With r2SCAN+rVV10, we obtain for Mo(CO)₆/a-SiO₂ with 4.1 surface OH groups per nm² (0.69 intact molecules per nm²) (remark: one small patch, and a learned potential made the glass; the surface is metastable, as it has a lower form) a shortest hydrogen bond (O-H···O, from the surface's H to the acceptor) of 1.90 Å, a largest change in Mo-C bond length on adsorption of -0.056 Å and a largest change in C-O bond length on adsorption of 0.020 Å. With r2SCAN+rVV10, we obtain for NO/β-Si₃N₄(0001) with 6.0 NH₂ and 6.0 NH per nm² (0.67 intact molecules per nm²) a shortest hydrogen bond (N-H···N, from the surface's H to the acceptor) of 2.31 Å and a largest change in N-O bond length on adsorption of 0.012 Å.